Relaxed structures from a DFT study of an ordered alloy with Ir on 1 of 16 Mo sites in Mo (Im-3m); neutral Mo15Ir cell of symmetry Pm-3m, in tension along [100]

They can include metastable forms, forms that only their symmetry keeps from distorting, and reference structures, such as a clean host or a free molecule. Many lattices were held, and may come from another functional.

The crystal with its guest (Mo15Ir), relaxed in r2SCAN with the lattice free:
{"group": "Pm-3m", "cell": {"a": 6.291}, "sites": [["Ir", "1a", 0, 0, 0], ["Mo", "1b", 0.5, 0.5, 0.5], ["Mo", "3c", 0, 0.5, 0.5], ["Mo", "3d", 0, 0, 0.5], ["Mo", "8g", 0.253, 0.253, 0.253]]}

The crystal with its guest (Mo15Ir), relaxed in r2SCAN with its tensile strain held at 1% and its other strains free:
{"group": "P4/mmm", "cell": {"a": 6.273, "c": 6.354}, "sites": [["Ir", "1a", 0, 0, 0], ["Mo", "1b", 0, 0, 0.5], ["Mo", "1c", 0.5, 0.5, 0], ["Mo", "1d", 0.5, 0.5, 0.5], ["Mo", "2e", 0, 0.5, 0.5], ["Mo", "2f", 0, 0.5, 0], ["Mo", "8r", 0.2529, 0.2529, 0.2532]]}

The crystal with its guest (Mo15Ir), relaxed in r2SCAN with its tensile strain held at 2.5% and its other strains free:
{"group": "P4/mmm", "cell": {"a": 6.248, "c": 6.448}, "sites": [["Ir", "1a", 0, 0, 0], ["Mo", "1b", 0, 0, 0.5], ["Mo", "1c", 0.5, 0.5, 0], ["Mo", "1d", 0.5, 0.5, 0.5], ["Mo", "2e", 0, 0.5, 0.5], ["Mo", "2f", 0, 0.5, 0], ["Mo", "8r", 0.2528, 0.2528, 0.2534]]}

The crystal with its guest (Mo15Ir), relaxed in r2SCAN with its tensile strain held at 5% and its other strains free:
{"group": "P4/mmm", "cell": {"a": 6.207, "c": 6.605}, "sites": [["Ir", "1a", 0, 0, 0], ["Mo", "1b", 0, 0, 0.5], ["Mo", "1c", 0.5, 0.5, 0], ["Mo", "1d", 0.5, 0.5, 0.5], ["Mo", "2e", 0, 0.5, 0.5], ["Mo", "2f", 0, 0.5, 0], ["Mo", "8r", 0.2524, 0.2524, 0.2538]]}

The crystal with its guest (Mo15Ir), relaxed in r2SCAN with its tensile strain held at 7.5% and its other strains free:
{"group": "P4/mmm", "cell": {"a": 6.163, "c": 6.763}, "sites": [["Ir", "1a", 0, 0, 0], ["Mo", "1b", 0, 0, 0.5], ["Mo", "1c", 0.5, 0.5, 0], ["Mo", "1d", 0.5, 0.5, 0.5], ["Mo", "2e", 0, 0.5, 0.5], ["Mo", "2f", 0, 0.5, 0], ["Mo", "8r", 0.2519, 0.2519, 0.2544]]}

The crystal with its guest (Mo15Ir), relaxed in r2SCAN with its tensile strain held at 10% and its other strains free:
{"group": "P4/mmm", "cell": {"a": 6.115, "c": 6.92}, "sites": [["Ir", "1a", 0, 0, 0], ["Mo", "1b", 0, 0, 0.5], ["Mo", "1c", 0.5, 0.5, 0], ["Mo", "1d", 0.5, 0.5, 0.5], ["Mo", "2e", 0, 0.5, 0.5], ["Mo", "2f", 0, 0.5, 0], ["Mo", "8r", 0.2512, 0.2512, 0.2553]]}

The crystal with its guest (Mo15Ir), relaxed in r2SCAN with its tensile strain held at 11.25% and its other strains free:
{"group": "P4/mmm", "cell": {"a": 6.088, "c": 6.999}, "sites": [["Ir", "1a", 0, 0, 0], ["Mo", "1b", 0, 0, 0.5], ["Mo", "1c", 0.5, 0.5, 0], ["Mo", "1d", 0.5, 0.5, 0.5], ["Mo", "2e", 0, 0.5, 0.5], ["Mo", "2f", 0, 0.5, 0], ["Mo", "8r", 0.2507, 0.2507, 0.2559]]}

The crystal with its guest (Mo15Ir), relaxed in r2SCAN with its tensile strain held at 15% and its other strains free:
{"group": "P4/mmm", "cell": {"a": 5.992, "c": 7.235}, "sites": [["Ir", "1a", 0, 0, 0], ["Mo", "1b", 0, 0, 0.5], ["Mo", "1c", 0.5, 0.5, 0], ["Mo", "1d", 0.5, 0.5, 0.5], ["Mo", "2e", 0, 0.5, 0.5], ["Mo", "2f", 0, 0.5, 0], ["Mo", "8r", 0.2494, 0.2494, 0.2564]]}

The crystal with its guest (Mo15Ir), relaxed in r2SCAN with its tensile strain held at 13.75% and its other strains free:
{"group": "P4/mmm", "cell": {"a": 6.027, "c": 7.156}, "sites": [["Ir", "1a", 0, 0, 0], ["Mo", "1b", 0, 0, 0.5], ["Mo", "1c", 0.5, 0.5, 0], ["Mo", "1d", 0.5, 0.5, 0.5], ["Mo", "2e", 0, 0.5, 0.5], ["Mo", "2f", 0, 0.5, 0], ["Mo", "8r", 0.2496, 0.2496, 0.2572]]}

The crystal with its guest (Mo15Ir), relaxed in r2SCAN with its tensile strain held at 12.5% and its other strains free:
{"group": "P4/mmm", "cell": {"a": 6.059, "c": 7.077}, "sites": [["Ir", "1a", 0, 0, 0], ["Mo", "1b", 0, 0, 0.5], ["Mo", "1c", 0.5, 0.5, 0], ["Mo", "1d", 0.5, 0.5, 0.5], ["Mo", "2e", 0, 0.5, 0.5], ["Mo", "2f", 0, 0.5, 0], ["Mo", "8r", 0.2502, 0.2502, 0.2566]]}

The crystal with its guest (Mo15Ir), relaxed in PBEsol with the lattice free:
{"group": "Pm-3m", "cell": {"a": 6.251}, "sites": [["Ir", "1a", 0, 0, 0], ["Mo", "1b", 0.5, 0.5, 0.5], ["Mo", "3c", 0, 0.5, 0.5], ["Mo", "3d", 0, 0, 0.5], ["Mo", "8g", 0.2533, 0.2533, 0.2533]]}

The crystal with its guest (Mo15Ir), relaxed in PBEsol with its tensile strain held at 1% and its other strains free:
{"group": "P4/mmm", "cell": {"a": 6.233, "c": 6.314}, "sites": [["Ir", "1a", 0, 0, 0], ["Mo", "1b", 0, 0, 0.5], ["Mo", "1c", 0.5, 0.5, 0], ["Mo", "1d", 0.5, 0.5, 0.5], ["Mo", "2e", 0, 0.5, 0.5], ["Mo", "2f", 0, 0.5, 0], ["Mo", "8r", 0.2532, 0.2532, 0.2534]]}

The crystal with its guest (Mo15Ir), relaxed in PBEsol with its tensile strain held at 2.5% and its other strains free:
{"group": "P4/mmm", "cell": {"a": 6.206, "c": 6.407}, "sites": [["Ir", "1a", 0, 0, 0], ["Mo", "1b", 0, 0, 0.5], ["Mo", "1c", 0.5, 0.5, 0], ["Mo", "1d", 0.5, 0.5, 0.5], ["Mo", "2e", 0, 0.5, 0.5], ["Mo", "2f", 0, 0.5, 0], ["Mo", "8r", 0.253, 0.253, 0.2537]]}

The crystal with its guest (Mo15Ir), relaxed in PBEsol with its tensile strain held at 5% and its other strains free:
{"group": "P4/mmm", "cell": {"a": 6.164, "c": 6.564}, "sites": [["Ir", "1a", 0, 0, 0], ["Mo", "1b", 0, 0, 0.5], ["Mo", "1c", 0.5, 0.5, 0], ["Mo", "1d", 0.5, 0.5, 0.5], ["Mo", "2e", 0, 0.5, 0.5], ["Mo", "2f", 0, 0.5, 0], ["Mo", "8r", 0.2526, 0.2526, 0.2543]]}

The crystal with its guest (Mo15Ir), relaxed in PBEsol with its tensile strain held at 7.5% and its other strains free:
{"group": "P4/mmm", "cell": {"a": 6.117, "c": 6.72}, "sites": [["Ir", "1a", 0, 0, 0], ["Mo", "1b", 0, 0, 0.5], ["Mo", "1c", 0.5, 0.5, 0], ["Mo", "1d", 0.5, 0.5, 0.5], ["Mo", "2e", 0, 0.5, 0.5], ["Mo", "2f", 0, 0.5, 0], ["Mo", "8r", 0.252, 0.252, 0.255]]}

The crystal with its guest (Mo15Ir), relaxed in PBEsol with its tensile strain held at 10% and its other strains free:
{"group": "P4/mmm", "cell": {"a": 6.068, "c": 6.876}, "sites": [["Ir", "1a", 0, 0, 0], ["Mo", "1b", 0, 0, 0.5], ["Mo", "1c", 0.5, 0.5, 0], ["Mo", "1d", 0.5, 0.5, 0.5], ["Mo", "2e", 0, 0.5, 0.5], ["Mo", "2f", 0, 0.5, 0], ["Mo", "8r", 0.251, 0.251, 0.2559]]}

The crystal with its guest (Mo15Ir), relaxed in PBEsol with its tensile strain held at 12.5% and its other strains free:
{"group": "P4/mmm", "cell": {"a": 6.008, "c": 7.033}, "sites": [["Ir", "1a", 0, 0, 0], ["Mo", "1b", 0, 0, 0.5], ["Mo", "1c", 0.5, 0.5, 0], ["Mo", "1d", 0.5, 0.5, 0.5], ["Mo", "2e", 0, 0.5, 0.5], ["Mo", "2f", 0, 0.5, 0], ["Mo", "8r", 0.2499, 0.2499, 0.2569]]}

The crystal with its guest (Mo15Ir), relaxed in PBEsol with its tensile strain held at 15% and its other strains free:
{"group": "P4/mmm", "cell": {"a": 5.935, "c": 7.189}, "sites": [["Ir", "1a", 0, 0, 0], ["Mo", "1b", 0, 0, 0.5], ["Mo", "1c", 0.5, 0.5, 0], ["Mo", "1d", 0.5, 0.5, 0.5], ["Mo", "2e", 0, 0.5, 0.5], ["Mo", "2f", 0, 0.5, 0], ["Mo", "8r", 0.2495, 0.2495, 0.2549]]}

The crystal with its guest (Mo15Ir), relaxed in PBEsol with its tensile strain held at 11.25% and its other strains free:
{"group": "P4/mmm", "cell": {"a": 6.038, "c": 6.954}, "sites": [["Ir", "1a", 0, 0, 0], ["Mo", "1b", 0, 0, 0.5], ["Mo", "1c", 0.5, 0.5, 0], ["Mo", "1d", 0.5, 0.5, 0.5], ["Mo", "2e", 0, 0.5, 0.5], ["Mo", "2f", 0, 0.5, 0], ["Mo", "8r", 0.2505, 0.2505, 0.2564]]}

The crystal with its guest (Mo15Ir), relaxed in RPBE with the lattice free:
{"group": "Pm-3m", "cell": {"a": 6.342}, "sites": [["Ir", "1a", 0, 0, 0], ["Mo", "1b", 0.5, 0.5, 0.5], ["Mo", "3c", 0, 0.5, 0.5], ["Mo", "3d", 0, 0, 0.5], ["Mo", "8g", 0.2532, 0.2532, 0.2532]]}

The crystal with its guest (Mo15Ir), relaxed in RPBE with its tensile strain held at 1% and its other strains free:
{"group": "P4/mmm", "cell": {"a": 6.324, "c": 6.405}, "sites": [["Ir", "1a", 0, 0, 0], ["Mo", "1b", 0, 0, 0.5], ["Mo", "1c", 0.5, 0.5, 0], ["Mo", "1d", 0.5, 0.5, 0.5], ["Mo", "2e", 0, 0.5, 0.5], ["Mo", "2f", 0, 0.5, 0], ["Mo", "8r", 0.2531, 0.2531, 0.2534]]}

The crystal with its guest (Mo15Ir), relaxed in RPBE with its tensile strain held at 2.5% and its other strains free:
{"group": "P4/mmm", "cell": {"a": 6.297, "c": 6.5}, "sites": [["Ir", "1a", 0, 0, 0], ["Mo", "1b", 0, 0, 0.5], ["Mo", "1c", 0.5, 0.5, 0], ["Mo", "1d", 0.5, 0.5, 0.5], ["Mo", "2e", 0, 0.5, 0.5], ["Mo", "2f", 0, 0.5, 0], ["Mo", "8r", 0.2529, 0.2529, 0.2537]]}

The crystal with its guest (Mo15Ir), relaxed in RPBE with its tensile strain held at 5% and its other strains free:
{"group": "P4/mmm", "cell": {"a": 6.254, "c": 6.659}, "sites": [["Ir", "1a", 0, 0, 0], ["Mo", "1b", 0, 0, 0.5], ["Mo", "1c", 0.5, 0.5, 0], ["Mo", "1d", 0.5, 0.5, 0.5], ["Mo", "2e", 0, 0.5, 0.5], ["Mo", "2f", 0, 0.5, 0], ["Mo", "8r", 0.2525, 0.2525, 0.2543]]}

The crystal with its guest (Mo15Ir), relaxed in RPBE with its tensile strain held at 7.5% and its other strains free:
{"group": "P4/mmm", "cell": {"a": 6.209, "c": 6.817}, "sites": [["Ir", "1a", 0, 0, 0], ["Mo", "1b", 0, 0, 0.5], ["Mo", "1c", 0.5, 0.5, 0], ["Mo", "1d", 0.5, 0.5, 0.5], ["Mo", "2e", 0, 0.5, 0.5], ["Mo", "2f", 0, 0.5, 0], ["Mo", "8r", 0.252, 0.252, 0.2551]]}

The crystal with its guest (Mo15Ir), relaxed in RPBE with its tensile strain held at 10% and its other strains free:
{"group": "P4/mmm", "cell": {"a": 6.158, "c": 6.976}, "sites": [["Ir", "1a", 0, 0, 0], ["Mo", "1b", 0, 0, 0.5], ["Mo", "1c", 0.5, 0.5, 0], ["Mo", "1d", 0.5, 0.5, 0.5], ["Mo", "2e", 0, 0.5, 0.5], ["Mo", "2f", 0, 0.5, 0], ["Mo", "8r", 0.2511, 0.2511, 0.2561]]}

The crystal with its guest (Mo15Ir), relaxed in RPBE with its tensile strain held at 12.5% and its other strains free:
{"group": "P4/mmm", "cell": {"a": 6.1, "c": 7.134}, "sites": [["Ir", "1a", 0, 0, 0], ["Mo", "1b", 0, 0, 0.5], ["Mo", "1c", 0.5, 0.5, 0], ["Mo", "1d", 0.5, 0.5, 0.5], ["Mo", "2e", 0, 0.5, 0.5], ["Mo", "2f", 0, 0.5, 0], ["Mo", "8r", 0.25, 0.25, 0.2574]]}

The crystal with its guest (Mo15Ir), relaxed in RPBE with its tensile strain held at 15% and its other strains free:
{"group": "P4/mmm", "cell": {"a": 6.029, "c": 7.293}, "sites": [["Ir", "1a", 0, 0, 0], ["Mo", "1b", 0, 0, 0.5], ["Mo", "1c", 0.5, 0.5, 0], ["Mo", "1d", 0.5, 0.5, 0.5], ["Mo", "2e", 0, 0.5, 0.5], ["Mo", "2f", 0, 0.5, 0], ["Mo", "8r", 0.2495, 0.2495, 0.2563]]}

The crystal with its guest (Mo15Ir), relaxed in RPBE with its tensile strain held at 11.25% and its other strains free:
{"group": "P4/mmm", "cell": {"a": 6.13, "c": 7.055}, "sites": [["Ir", "1a", 0, 0, 0], ["Mo", "1b", 0, 0, 0.5], ["Mo", "1c", 0.5, 0.5, 0], ["Mo", "1d", 0.5, 0.5, 0.5], ["Mo", "2e", 0, 0.5, 0.5], ["Mo", "2f", 0, 0.5, 0], ["Mo", "8r", 0.2506, 0.2506, 0.2568]]}
